* FePd5 [Cmmm], compare: mixture: BEEF-vdW formation energy in BEEF-vdW -0.099 eV per atom, spread of the formation energy over BEEF-vdW's ensemble 0.049 eV per atom, spread of the energy above the mixture of its competing phases 3 meV per atom, share of the ensemble in which it lies below the mixture of its competing phases 95 %
* Sr$_{3}$Hg$_{2}$ [P4/mbm, No. 127], compare: mixture: BEEF-vdW formation energy in BEEF-vdW -0.373 eV per atom, spread of the formation energy over BEEF-vdW's ensemble 0.225 eV per atom, spread of the energy above the mixture of its competing phases 12 meV per atom, share of the ensemble in which it lies below the mixture of its competing phases 75 %